r2SCAN on r2SCAN+rVV10 geometries gives a surface Ir atom (bonded to 9 Ir, and to C and Mo of the adsorbate; 0.2 Å above the adsorbate-free surface's top heavy atom; one of 2 alike) beside intact adsorbed Mo(CO)6 on adsorbate-free Ir (111) facet (surface concentration Γ = 0.98 nm⁻²) (remark: at best metastable, as a reacted form is lower) a net Bader charge of the iridium atom in the ground state of -0.04 e and a QTAIM charge of Ir in the presence of the core hole, including the hole's charge of -0.18 e.
r2SCAN gives Ti-site Ir in amorphous Ti47N33O20 (unweighted average over sites) (remark: a learned potential made the glass) a Q_B(Ir) of 0.08 e, an Ir Bader volume of 16.9 Å^3, a local magnetic moment of Ir of 0.0 Bohr magnetons and a distance from Ir to its nearest neighbor of 2.04 angstrom.